Calculated properties

compound & space group & method & average volume per atom [A^3/atom] \\
\hline
LiUSn$_{2}$S$_{5}$ & Cmc2$_{1}$, orthorhombic & r2SCAN+rVV10 & 24.2 \\